Calculated properties

CaMn2P2 (space group I4/mmm) was studied in DFT (r2SCAN), where its conduction-band density-of-states effective mass equals 1.7 m_e, its conduction band effective density of states Nc at room temperature equals 5.4e+19 cm⁻³, its E(next same-spin CB) − E(lowest CB) equals 0.43 eV, its hole mass equals 1.1 m_e, its valence band DOS mass equals 2.4 m_e and its VB effective density of states at room temperature equals 9.4e+19 cm⁻³. Within r²SCAN+rVV10, chalcopyrite GeSb2Zn (space group I-42d, no. 122) is found to have a conduction-band density-of-states effective mass of 0.056 m_e, a conduction band effective density of states Nc at room temperature of 3.4e+17 cm⁻³, a ΔE to next CB of 0.03 eV, a hole mass of 0.24 m_e, a valence band DOS mass of 0.39 m_e and a VB effective density of states at room temperature of 6.1e+18 cm⁻³. CsH2F3 (space group P212121) was studied in DFT (r2SCAN), where its conduction-band density-of-states effective mass equals 0.52 m_e, its conduction band effective density of states Nc at room temperature equals 9.3e+18 cm⁻³, its ΔE to next CB equals 1.06 eV, its hole mass equals 36 m_e, its valence band DOS mass equals 22 m_e and its VB effective density of states at room temperature equals 2.5e+21 cm⁻³. monoclinic BrCaI2K (space group P2_1/m, no. 11) was studied in r²SCAN+rVV10, where its conduction-band density-of-states effective mass equals 1.1 m_e, its conduction band effective density of states Nc at room temperature equals 2.9e+19 cm⁻³, its ΔE to next CB equals 0.38 eV, its hole mass equals 2.1 m_e, its valence band DOS mass equals 3.2 m_e and its VB effective density of states at room temperature equals 1.4e+20 cm⁻³. Within r²SCAN+rVV10, triclinic C9H12BrN3O4S (space group P-1, no. 2) is found to have a conduction-band density-of-states effective mass of 13 m_e, a conduction band effective density of states Nc at room temperature of 1.2e+21 cm⁻³, a ΔE to next CB of 0.10 eV, a hole mass of 4.0 m_e, a valence band DOS mass of 5.4 m_e and a VB effective density of states at room temperature of 3.1e+20 cm⁻³. Within r²SCAN+rVV10, cubic CaCl6Cs2Hg (space group Fm-3m, no. 225) is found to have a conduction-band density-of-states effective mass of 0.47 m_e, a conduction band effective density of states Nc at room temperature of 8.1e+18 cm⁻³, a ΔE to next CB of 3.12 eV, a hole mass of 1.4 m_e, a valence band DOS mass of 9.6 m_e and a VB effective density of states at room temperature of 7.4e+20 cm⁻³. Sr5Fe4MoO15 (space group C2/m) was studied in r²SCAN+U, where its conduction-band density-of-states effective mass equals 0.95 m_e, its conduction band effective density of states Nc at room temperature equals 2.3e+19 cm⁻³, its E(next same-spin CB) − E(lowest CB) equals 0.64 eV, its opposite-spin CB edge relative to the overall CB minimum equals 1.24 eV, its hole mass equals 0.91 m_e and its valence band DOS mass equals 2.0 m_e. cubic AgMgP (space group F-43m, no. 216) was studied in DFT (r2SCAN), where its conduction-band density-of-states effective mass equals 0.069 m_e, its conduction band effective density of states Nc at room temperature equals 4.5e+17 cm⁻³, its ΔE to next CB equals 2.90 eV, its hole mass equals 0.42 m_e, its valence band DOS mass equals 1.5 m_e and its VB effective density of states at room temperature equals 4.6e+19 cm⁻³. monoclinic Cs2Np2Se6Zr (space group C2/m, no. 12) was studied in r²SCAN+rVV10, where its conduction-band density-of-states effective mass equals 0.42 m_e, its conduction band effective density of states Nc at room temperature equals 6.9e+18 cm⁻³, its E(next same-spin CB) − E(lowest CB) equals 0.29 eV, its opposite-spin CB edge relative to the overall CB minimum equals 0.27 eV, its hole mass equals 0.67 m_e and its valence band DOS mass equals 0.92 m_e. monoclinic Ac3AuO6 (space group P2/m, no. 10) was studied in DFT (r2SCAN), where its conduction-band density-of-states effective mass equals 1.6 m_e, its conduction band effective density of states Nc at room temperature equals 5.3e+19 cm⁻³, its ΔE to next CB equals 2.88 eV, its hole mass equals 2.2 m_e, its valence band DOS mass equals 2.6 m_e and its VB effective density of states at room temperature equals 1.1e+20 cm⁻³. Within DFT (r2SCAN), monoclinic tin(II) phosphate (Sn3(PO4)2) (space group C2/c, no. 15) is found to have a conduction-band density-of-states effective mass of 0.76 m_e, a conduction band effective density of states Nc at room temperature of 1.7e+19 cm⁻³, a ΔE to next CB of 0.88 eV, a hole mass of 1.6 m_e, a valence band DOS mass of 3.6 m_e and a VB effective density of states at room temperature of 1.7e+20 cm⁻³. Within DFT (r2SCAN), V9O21(PO4) (space group I-4) is found to have a conduction-band density-of-states effective mass of 7.0 m_e, a conduction band effective density of states Nc at room temperature of 4.6e+20 cm⁻³, a ΔE to next CB of 0.00 eV, a hole mass of 4.7 m_e, a valence band DOS mass of 5.5 m_e and a VB effective density of states at room temperature of 3.3e+20 cm⁻³. Within r²SCAN+rVV10, monoclinic C8H14O6 (space group P2_1, no. 4) is found to have a conduction-band density-of-states effective mass of 16 m_e, a conduction band effective density of states Nc at room temperature of 1.6e+21 cm⁻³, a ΔE to next CB of 0.00 eV, a hole mass of 4.7 m_e, a valence band DOS mass of 4.6 m_e and a VB effective density of states at room temperature of 2.5e+20 cm⁻³. Within r²SCAN+rVV10, triclinic C10H16O4S2 (space group P-1, no. 2) is found to have a conduction-band density-of-states effective mass of 4.1 m_e, a conduction band effective density of states Nc at room temperature of 2.1e+20 cm⁻³, a ΔE to next CB of 0.05 eV, a hole mass of 3.8 m_e, a valence band DOS mass of 4.6 m_e and a VB effective density of states at room temperature of 2.5e+20 cm⁻³. monoclinic InNa3O8P2 (space group C2/m, no. 12) was studied in DFT (r2SCAN), where its conduction-band density-of-states effective mass equals 0.54 m_e, its conduction band effective density of states Nc at room temperature equals 9.8e+18 cm⁻³, its ΔE to next CB equals 3.02 eV, its hole mass equals 2.3 m_e, its valence band DOS mass equals 2.4 m_e and its VB effective density of states at room temperature equals 9.4e+19 cm⁻³. Within r²SCAN+U, Ba2MnUO6 (space group Fm-3m) is found to have a conduction-band density-of-states effective mass of 35 m_e, a conduction band effective density of states Nc at room temperature of 5.2e+21 cm⁻³, an E(next same-spin CB) − E(lowest CB) of 0.76 eV, an opposite-spin CB edge relative to the overall CB minimum of 0.21 eV, a hole mass of 3.2 m_e and a valence band DOS mass of 11 m_e. Within DFT (r2SCAN), hexagonal yttrium fluoroselenide (YSeF) (space group P6_3/mmc, no. 194) is found to have a conduction-band density-of-states effective mass of 1.6 m_e, a conduction band effective density of states Nc at room temperature of 4.9e+19 cm⁻³, a ΔE to next CB of 0.05 eV, a hole mass of 0.73 m_e, a valence band DOS mass of 1.3 m_e and a VB effective density of states at room temperature of 3.7e+19 cm⁻³. orthorhombic Ba2MnTe3 (space group Cmcm, no. 63) was studied in r²SCAN+rVV10, where its conduction-band density-of-states effective mass equals 0.53 m_e, its conduction band effective density of states Nc at room temperature equals 9.5e+18 cm⁻³, its E(next same-spin CB) − E(lowest CB) equals 0.30 eV, its hole mass equals 4.5 m_e, its valence band DOS mass equals 7.7 m_e and its VB effective density of states at room temperature equals 5.4e+20 cm⁻³. Within r²SCAN+rVV10, orthorhombic Br7KSr3 (space group Cmcm, no. 63) is found to have a conduction-band density-of-states effective mass of 0.40 m_e, a conduction band effective density of states Nc at room temperature of 6.4e+18 cm⁻³, a ΔE to next CB of 0.84 eV, a hole mass of 1.4 m_e, a valence band DOS mass of 3.9 m_e and a VB effective density of states at room temperature of 1.9e+20 cm⁻³. Rb2Sr2UO6 (space group C2/m) was studied in DFT (r2SCAN), where its conduction-band density-of-states effective mass equals 41 m_e, its conduction band effective density of states Nc at room temperature equals 6.5e+21 cm⁻³, its ΔE to next CB equals 0.72 eV, its hole mass equals 6.4 m_e, its valence band DOS mass equals 8.8 m_e and its VB effective density of states at room temperature equals 6.5e+20 cm⁻³. Within DFT (r2SCAN), rhombohedral MgO6SnY2 (space group R3, no. 146) is found to have a conduction-band density-of-states effective mass of 0.48 m_e, a conduction band effective density of states Nc at room temperature of 8.4e+18 cm⁻³, a ΔE to next CB of 1.79 eV, a hole mass of 4.2 m_e, a valence band DOS mass of 13 m_e and a VB effective density of states at room temperature of 1.1e+21 cm⁻³. RbAgGa2Cl8 (space group P-3) was studied in r²SCAN+rVV10, where its conduction-band density-of-states effective mass equals 0.47 m_e, its conduction band effective density of states Nc at room temperature equals 8e+18 cm⁻³, its ΔE to next CB equals 0.97 eV, its hole mass equals 7.7 m_e, its valence band DOS mass equals 12 m_e and its VB effective density of states at room temperature equals 9.9e+20 cm⁻³. orthorhombic indium monoselenide (InSe) (space group Pnnm, no. 58) was studied in r²SCAN+rVV10, where its conduction-band density-of-states effective mass equals 0.41 m_e, its conduction band effective density of states Nc at room temperature equals 6.6e+18 cm⁻³, its ΔE to next CB equals 0.82 eV, its hole mass equals 0.37 m_e, its valence band DOS mass equals 0.61 m_e and its VB effective density of states at room temperature equals 1.2e+19 cm⁻³. Experimentally, InSe (hexagonal) has a hole mass of 0.5 m_e (in the basal plane). Ag3IrO4 (space group P4122) was studied in DFT (r2SCAN), where its conduction-band density-of-states effective mass equals 4.7 m_e, its conduction band effective density of states Nc at room temperature equals 2.6e+20 cm⁻³, its E(next same-spin CB) − E(lowest CB) equals 0.02 eV, its hole mass equals 6.7 m_e, its valence band DOS mass equals 12 m_e and its VB effective density of states at room temperature equals 1e+21 cm⁻³.